formula  space group  system  theory  remark  result
tetragonal Ag₂CdO₄  I4₁/a  yttrium substituting for cadmium  r2SCAN with HSE06 band edges  further charges may be stable  number of unpaired electrons per defect of charge +1 0.00; number of unpaired electrons per defect of charge 0 1
orthorhombic MgSiAsP  I2₁2₁2₁  niobium substituting for silicon  r2SCAN with HSE06 band edges  -  number of unpaired electrons per defect of charge +1 0.00; number of unpaired electrons per defect of charge 0 1; number of unpaired electrons per defect of charge -1 2
monoclinic Cd₃Te₂Se  Cc  vanadium substituting for cadmium, site 4a at 0 0.08 0  r2SCAN+rVV10 with HSE06 band edges  -  number of unpaired electrons per defect of charge +1 2; number of unpaired electrons per defect of charge 0 3
stannite Ag₂ZnSnS₄  -  silver-on-zinc antisite  r2SCAN with HSE06 band edges  further charges may be stable  number of unpaired electrons per defect of charge 0 1; number of unpaired electrons per defect of charge -1 0.00
rhombohedral GaAlF₆  R3̄  fluorine vacancy  r2SCAN with HSE06 band edges  -  number of unpaired electrons per defect of charge +1 0.00; number of unpaired electrons per defect of charge 0 1; number of unpaired electrons per defect of charge -1 0.00
orthorhombic Ga₅As₃Se₃  Pmm2  selenium vacancy, site 1b at 0 0.5 0.76  r2SCAN+rVV10 with HSE06 band edges  -  number of unpaired electrons per defect of charge 0 0.00; number of unpaired electrons per defect of charge -1 1
Ba2CaTeO6  Fm-3m  N on O's site  r2SCAN with HSE06 band edges  -  number of unpaired electrons per defect of charge +1 2; number of unpaired electrons per defect of charge 0 1; number of unpaired electrons per defect of charge -1 0.00
monoclinic TiSn₉O₂₀  C2/m  niobium substituting for titanium  r2SCAN with HSE06 band edges  further charges may be stable  number of unpaired electrons per defect of charge +1 0.00; number of unpaired electrons per defect of charge 0 1